abstraction reaction RuH₂(PF₃)₄ + CH₃ → RuH(PF₃)₄ + CH₄ in the gas phase
functional: ωB97X-D3(BJ)
Ru Hirshfeld charge (first product): -0.03 e
r_C–H (new bond in product 2): 1.10 Å
C–H Mayer bond order in the second product (new bond): 1.00
net charge on C in the second product from Hirshfeld population analysis: -0.17 e